DFT results

formula	space group	theory	volume per atom [Å³/atom]
orthorhombic ordered Sc<sub>0.75</sub>Al<sub>0.25</sub>N	Cmmm	SCAN0	10.6
orthorhombic Ca-La-Pt compound CaLaPt	Cmcm	r2SCAN	31.4